Calculated properties

polar orthorhombic (Pca21) HfO2 with La on 6.25% of the cation sites and compensating vacancies on 1.56% of the O sites, with the dopants filling adjacent cation planes in turn, normal to the polar phase's b axis, stress-free, Hf30La2O63 cell by r2SCAN+rVV10 => effective coordination number of La 6.8, mean bond length of La 2.400 Å, effective coordination number of Hf 6.6, mean bond length of Hf 2.129 Å, effective coordination number of O 3.3, mean bond length of O 2.134 Å
solution-phase reaction Si(OH)(CH₃)(OSiH₃)₂ + NH₂OH → CH₄ + Si(OH)(ONH₂)(OSiH₃)₂ (solvent: water), undissociated molecules at 1 mol/L in pure water, no explicit solvent by ωB97M-V/C-PCM//B3LYP-D4 (remark: checked against only a few measurements) => Gibbs energy of reaction at 25 °C -89.1 kJ/mol
second saddle point on the path by which F⁻ cleaves the Si–Ge bond of the SiGe model compound Si(OH)₃-Ge(SiH₃)₃ in water, 3 further explicit waters, etchant at 1 mol/L, associative path; at this point: Si-Ge breaks by B3LYP-D4/C-PCM => Si-Ge distance (bond to the leaving group) 2.826 Å, magnitude of the imaginary frequency 64 cm-1
LiF(100) surface, ligand transfer F* + Htfac → tfac* + HF (tfac = trifluoroacetylacetonate), which hands tfac to a top Li atom (originally bonded to 5 F), 1.18 nm² cell by ωB97M-V//r2SCAN+rVV10 (remark: not checked against measurements; includes a rearrangement after desorption; the ligand ends on another atom) => desorption energy of the gaseous product -0.34 eV
β-Ga2O3 [C2/m], Be on Ga's site next to a vacancy of O, on the Ga site with 4 O neighbours at a mean 1.84 Å and the O site with 3 Ga neighbours at a mean 1.91 Å, net spin 1 μB at charge 0 and 0 μB at charge -1, in a metastable form at charge -1 by HSE06 (remark: one charge is never the lowest (negative U); such values missed their lab check) => relaxation energy (charge 0, from the geometry of charge -1) 1.92 eV, Huang Rhys factor (charge 0, from the geometry of charge -1) 74, effective phonon energy (charge 0, along the 0/-1 configuration coordinate) 23 meV, effective phonon energy (charge -1, along the 0/-1 configuration coordinate) 23 meV
alpha-aluminum(III) oxide [R3̄c, no. 167], interstitial Ni, charge -1, spin 1/2, about C1 symmetry, nucleus: Ni with 3 O at 1.97 to 2.22 Å and 4 Al at 2.18 to 2.28 Å, part of the defect and with the most spin by HSE06 (remark: transition-metal guests' couplings missed their lab check; this charge is never the stable one) => isotropic ⁶¹Ni hyperfine coupling a -784 MHz, axial ⁶¹Ni hyperfine coupling b (A∥ = a + 2b) -16.2 MHz
α-quartz silicon(IV) oxide [P3₂21, no. 154], P-vacancy pair (P_Si–V_Si), net spin 1 μB at charge 0 and 0 μB at charge -1, in a metastable form at charge -1 by DD-r2SCAN (remark: such values missed their lab check) => vertical emission energy if radiative (electron capture at charge 0) 1.95 eV, vertical photoionization energy (electron release from charge -1) 6.54 eV, vertical emission energy if radiative (hole capture at charge -1) 4.04 eV, vertical photoionization energy (hole release from charge 0) 8.63 eV
a shorted capacitor of wurtzite AlN (0001) between Pt(111) electrodes, 8 cation planes thick, fcc Pt strained to fit the film, single domain, with 1/3 F added for each outermost cation at its top interface, polarized away from the top interface by PBEsol on r2SCAN+rVV10 geometries (remark: not checked against measurements; an interface reacted; an electrode reconstructed in the reference capacitor) => shift of the top interface's electron barrier from the stoichiometric interface's -0.39 eV
the gas-phase dissociative ionization e⁻ + La(SMe)3 → La(SMe)2 + SMe⁺ (rearranged) + 2 e⁻ by r2SCAN-D4//ωB97X-D3(BJ) (remark: not checked against measurements) => thermochemical threshold energy at 0 K 11.71 eV
tantalum(IV) carbide [Fm3̄m, no. 225], I bound to the Ta vacancy, I next to 6 C by r2SCAN => shortest I-C distance 2.20 Å, distance of I from the nearest ideal Ta site (a vacated one) 0.00 Å
protonolysis reaction Hf(CH₃O)₃(OH)(g) + H₂O(g) → Hf(CH₃O)₂(OH)₂(g) + CH₃OH(g) by ωB97X-D3(BJ) => Hf-O distance (reacting bond in the first reactant) 1.93 Å, Hf-O Mayer bond order (reacting bond in the first reactant) 0.99, Hirshfeld charge on the Hf in the first reactant 0.88 e, H-O distance (reacting bond in the second reactant) 0.96 Å, H-O Mayer bond order (reacting bond in the second reactant) 1.00
wurtzite aluminium nitride [P6₃mc, no. 186], Ca-Zn pair (Ca_Al–Zn_Al), in its lowest form at each charge by DD-r2SCAN (remark: not checked against measurements) => lowest principal value of the elastic dipole (positive if it expands the crystal) (charge 0) 16.8 eV, middle principal value of the elastic dipole (positive if it expands the crystal) (charge 0) 24.0 eV, highest principal value of the elastic dipole (positive if it expands the crystal) (charge 0) 24.4 eV
decomposition of CH₂CHCH₂* to CH₂CCH₂* + H* over silicon-terminated NiSi₂(111) with preadsorbed nickel (15.6 atoms/nm²), 1.15 nm² cell by harmonic transition-state theory on optB88-vdW//rev-vdW-DF2 (remark: the same calculation in rev-vdW-DF2 missed its lab check on clean surfaces' barriers) => log10 of the forward rate constant in s⁻¹ (200 °C) 1.8, log10 of the forward rate constant in s⁻¹ (300 °C) 3.7, log10 of the forward rate constant in s⁻¹ (400 °C) 5.1, log10 of the backward rate constant in s⁻¹ (300 °C, per site at unit coverages) 11.1
O-transfer step from adsorbed OC(O)CFO to the Ir(100) surface, OC(O)CFO* → CFC(O)O* + O* by optB88-vdW//rev-vdW-DF2 (remark: the same calculation in rev-vdW-DF2 missed its lab check) => activation barrier from the adsorbed reactant 0.83 eV
hydroxylated monoclinic HfO2(-111), with 2.3 terminal OH and 2.3 bridging OH per nm², reaction O-H* + O-Zr(NMe2)3* → (O)2Zr(NMe2)2* + HNMe2 (later ligand exchange; following O-H* + Zr(NMe2)4 → O-Zr(NMe2)3* + HNMe2; the grafted Zr is bonded to two O of the surface), 1.31 nm² cell by rev-vdW-DF2//r2SCAN+rVV10 (remark: r2SCAN+rVV10 missed its lab check on barriers) => activation barrier 1.17 eV
one N atom on free-standing monolayer h-BN with a single B vacancy whose 3 rim atoms are replaced by O by r2SCAN+rVV10 (remark: r2SCAN+rVV10 missed the one such barrier measured; the highest hop lies on one face, not in the crossing; the top is a crossing of two spin states, not a saddle; changing places with one of the sheet's atoms may be far easier) => energy relative to the free atom (at the transition state for passing through) 0.87 eV, energy relative to ½ N2 (at the transition state for passing through) 5.64 eV, energy relative to an adatom on the pristine sheet (at the transition state for passing through) 1.05 eV
rocksalt magnesium monoxide, S-for-O substitution, charge +3, spin 1/2, about C1 symmetry, nucleus: O with 6 Mg at 2.09 to 2.18 Å, 3.14 Å from the atom with the most spin by DD-PBE0 on HSE06 geometries (remark: this charge is never the stable one) => isotropic ¹⁷O hyperfine coupling a -1.05 MHz, axial ¹⁷O hyperfine coupling b (A∥ = a + 2b) -2.65 MHz, quadrupole coupling eQVzz/h of ¹⁷O 0.96 MHz, net spin on the atom (in its Voronoi cell) 0.014 electrons
splitting of RhCl(CO)2* into RhCl(CO)* and CO* on the (211) face of rhodium with preadsorbed hydrogen at 11.2 × 10¹⁴ cm⁻², 1.07 nm² cell by optB88-vdW//rev-vdW-DF2 (remark: the same calculation in rev-vdW-DF2 missed its lab check on clean surfaces' barriers; the barrier may be too high, as the path starts above the reactants' lowest state; any barrier to entering the layer is left out) => energy of the transition state relative to the gas-phase reactant -3.31 eV
SiGe:S (F-43m, N_S = 3.7×10²⁰ cm⁻³, 1.56% of Ge sites), ordered alloy, periodic array of neutral dopants, at the undoped r2SCAN lattice, site symmetry -43m, no spin-orbit coupling by LAK on r2SCAN geometries (remark: not checked against measurements; another form is close in energy, and other methods may prefer it; its carriers are neither clearly free nor bound) => shift of the valence band edge on doping (aligned at the host's cores) -0.045 eV, spectral weight kept by the valence band edge 98 %, share of the valence band edge on S 0.6 %
the gas-phase oxidative addition Mo(C6H6)(CO)2 + H2O → MoH(C6H6)(OH)(CO)2 by ωB97M-V//ωB97X-D3(BJ) => Eckart tunneling factor at the highest transition state (100 °C) 2.7, Eckart tunneling factor at the highest transition state (200 °C) 1.8, Eckart tunneling factor at the highest transition state (300 °C) 1.5, Eckart tunneling factor at the highest transition state (400 °C) 1.3
hydroxylated (0001) surface of hexagonal La₂O₃ with 10.0 OH groups per nm², C atom (in C6H16N2Zr; bonded to 2 H, N and C; one of 2 alike) of the adsorbed product of the step O-H* + O-Zr(NEtMe)3* → (O)2Zr(NEtMe)2* + HNEtMe (earlier: Zr(NEtMe)4 binds at O-H and loses NEtMe as HNEtMe), coverage 0.83 per nm² by HSE06 ΔSCF on r2SCAN+rVV10 geometries (remark: its lab check passed, but had no case like this; one of several forms of this termination; the surface is metastable, as it has a lower form; the product may have lower forms; a little less sure, as it converged slowly) => core-level C 1s binding energy (from the vacuum level of the adsorbate-free surface, calibrated to one measured line) 289.18 eV
diamond cubic Si [Fd-3m], Au on Si's site next to Sb on Si's site, charge 0, spin 1, about C3v symmetry, nucleus: Au with 3 Si at 2.39 to 2.40 Å and 1 Sb at 2.62 Å, part of the defect and with the most spin by r2SCAN on HSE06 geometries (remark: the ground state is unsure) => net spin on the atom (in its Voronoi cell) 0.343 electrons
rhenium [P6₃/mmc, no. 194], isolated [101̄0] nanowire with a diameter of 0.56 nm, made, 8 atoms per repeat by RPBE on rescaled r2SCAN geometries (remark: not checked against measurements) => excess energy over the bulk crystal (0 K) 2.026 eV/atom, excess energy per nominal surface area (0 K) 3.04 J/m²
wurtzite gallium mononitride [P6₃mc, no. 186], Mg-Zn pair (Mg_Ga–Zn_Ga), in its lowest form at each charge by HSE06 (remark: not checked against measurements) => change in formation energy at a hydrostatic volume change of -1.5% (charge 0) 92 meV, change in formation energy at a hydrostatic volume change of +1.5% (charge 0) -96 meV, change in formation energy at -2% biaxial strain in the (001) plane (charge 0) 140 meV, change in formation energy at +2% biaxial strain in the (001) plane (charge 0) -252 meV, change in formation energy at -1% strain under uniaxial stress along [100] in the most favourable orientation (charge 0) 3 meV, change in formation energy at +1% strain under uniaxial stress along [100] in the most favourable orientation (charge 0) -60 meV